DFT results

[HSE06] wurtzite AlN, beryllium–scandium defect pair (BeAl–ScAl), charge +1, spin 1, about C1 symmetry, nucleus: Be with 3 N at 1.67 to 1.71 Å, part of the defect, 2.57 Å from the atom with the most spin: ⁹Be hyperfine tensor principal value of least absolute size = 3.13 MHz, ⁹Be hyperfine tensor principal value intermediate in absolute size = 4.11 MHz, principal hyperfine value of Be-9, largest in magnitude = 4.36 MHz
[HSE06] hexagonal BN, beryllium–carbon defect pair (BeB–CB), at the measured lattice, charge -1, spin 1/2, about Cs symmetry, nucleus: Be with 3 N at 1.55 to 1.56 Å, part of the defect, 2.53 Å from the atom with the most spin: ⁹Be hyperfine tensor principal value of least absolute size = -0.05 MHz, ⁹Be hyperfine tensor principal value intermediate in absolute size = 0.18 MHz, principal hyperfine value of Be-9, largest in magnitude = -0.62 MHz